optB88-vdW//r2SCAN+rVV10 run on amorphous HfO2 with 6.7 OH/nm², reaction [C8H17O3P]H* + HfCp(NMe2)3 → [C8H17O3P]Hf(C5H5)(NMe2)2* + HNMe2 (HfCp(NMe2)3 = (cyclopentadienyl)tris(dimethylamido)hafnium) at a full inhibitor layer of octylphosphonic acid (bound by OctPO3H2 + OH* → PC8H17O3* + H* + H2O; 5.0 per nm²), less one molecule per cell,, 1.19 nm² cell (remark: not checked against measurements; from a constrained structure, not a true saddle; one patch of a glass that a learned potential made; the reference layer relaxed to a lower form) finished: transition-state energy referenced to the reactants at infinite separation = 4.04 eV, energy barrier with respect to the adsorbed state = 5.14 eV
r2SCAN+rVV10 run on bare TiN(100) slab, reaction MoO2Cl2 → MoO2Cl* + Cl* at a full inhibitor layer of p-toluidine (bound by toluidine → C7H8N* + ½ H2; 5.6 per nm²), 1.78 nm² cell (remark: not checked against measurements; from a constrained structure, not a true saddle; the inhibitors move aside, over an unknown barrier) finished: transition-state energy referenced to the reactants at infinite separation = 3.47 eV, energy barrier with respect to the adsorbed state = 3.99 eV, ΔE_TS = E_TS(with inhibitor) − E_TS(without inhibitor), best site on each surface = 7.42 eV
optB88-vdW//r2SCAN+rVV10 run on bare Ru(0001) surface, reaction [C8H17S]* + Ru(tmm)(CO)3 → [C8H17S]Ru(tmm)(CO)2* + CO (Ru(tmm)(CO)3 = tricarbonyl(trimethylenemethane)ruthenium) at a full inhibitor layer of 1-octanethiol (bound by OctSH → C8H17S* + ½ H2; 5.7 per nm²), less one molecule per cell,, 1.57 nm² cell (remark: not checked against measurements; from a constrained structure, not a true saddle; the reference layer relaxed to a lower form; the top may be a constrained point on the way into the layer) finished: transition-state energy referenced to the reactants at infinite separation = 0.83 eV
r2SCAN+rVV10 run on bare W(110) surface, reaction [C4H9S]* + HfI4 → I* + [C4H9S]HfI3 at a full inhibitor layer of butanethiol (bound by BuSH → C4H9S* + ½ H2; 6.1 per nm²), less one molecule per cell,, 1.48 nm² cell (remark: not checked against measurements; the reference layer relaxed to a lower form; the top may be a constrained point on the way into the layer) finished: transition-state energy referenced to the reactants at infinite separation = 1.74 eV
rev-vdW-DF2//r2SCAN+rVV10 run on bare Cu(111) surface, reaction RuO4 → RuO3* + O* at a full inhibitor layer of 1-octanethiol (bound by OctSH → C8H17S* + ½ H2; 6.1 per nm²), 1.48 nm² cell (remark: not checked against measurements; from a constrained structure, not a true saddle; the top may be a constrained point on the way into the layer) finished: transition-state energy referenced to the reactants at infinite separation = 1.70 eV, ΔE_TS = E_TS(with inhibitor) − E_TS(without inhibitor), best site on each surface = 3.50 eV
r2SCAN+rVV10 run on amorphous SiO2 with 4.1 OH/nm², reaction O-H* + CoCp(CO)2 → O-Co(CO)2* + CpH (CoCp(CO)2 = dicarbonyl(cyclopentadienyl)cobalt) at a full inhibitor layer of (dimethylamino)trimethylsilane (bound by SiMe3(NMe2) + H* → SiC3H9* + C2H7N; 2.8 per nm²), less one molecule per cell,, 1.45 nm² cell (remark: not checked against measurements; one patch of a glass that a learned potential made; the slab has a lower form) finished: transition-state energy referenced to the reactants at infinite separation = 1.60 eV, energy barrier with respect to the adsorbed state = 2.24 eV, ΔE_TS = E_TS(with inhibitor) − E_TS(without inhibitor), best site on each surface = 0.48 eV, reaction energy from the separated reactants to the adsorbed products = 0.72 eV, reaction energy between isolated reactants and isolated products = 1.75 eV